Calculated properties

Formula & Symmetry & Method & g(E$_{F}$) [per eV per atom] \\
\hline
Fe2Ni3Rh3 & Pmmm & r2SCAN & 0.65 \\
Y2As & Cmcm & r2SCAN+rVV10 & 0.64 \\
Pt-In-Sn compound Pt$_{2}$InSn & No. 59 & r2SCAN & 0.34 \\
CrRh5Pd2 & I4/mmm & r2SCAN & 1.05 \\
Mg$_{2}$Rh$_{4}$Si$_{3}$ (magnesium rhodium silicide) & No. 64 & r2SCAN & 0.40 \\
Sr-Pd-Ag compound Sr$_{3}$Pd$_{2}$Ag$_{7}$ & No. 166 & r2SCAN & 0.44 \\
AuAs$_{2}$ (gold arsenide) & No. 205 & r2SCAN & 0.45 \\
Pd$_{3}$Sn$_{2}$As (palladium tin arsenide) & No. 36 & r2SCAN & 0.31 \\